First-principles data

Task: estimate the B2GP-PLYP-D3(BJ)//ωB97X-D3(BJ) result for the gas-phase ion-pair formation e⁻ + Mo(CO)2(N2) → Mo(CO)2⁻ + N2⁺ + e⁻ (remark: not checked against measurements).
Answer: thermodynamic energy threshold E_thr at 0 K 15.69 eV